Simulation summary

| Formula | Case | Method | Remark | Defect level (0/-1) above EV of a-La2O3 [eV] | CTL (0/-1) depth below the a-La2O3 CBM [eV] | Defect level (0/-1) above EV of a-SiO2 [eV] | CTL (0/-1) depth below the a-SiO2 CBM [eV] |
|---|---|---|---|---|---|---|---|
| O interstitial near the amorphous La2O3/amorphous SiO2 interface | 2.0 Å into the amorphous SiO2 from interface 1, bonded to 1 La + 1 O + 1 Si at charge 0, bonded to 2 Si at charge -2 | DFT-HSE06 | one site in one model; a metastable level; the defect moves or rebonds away from this site; not converged with the cell's size; its depth differs with its charge; this method missed its lab check | 1.86 | 2.87 | 3.89 | 3.59 |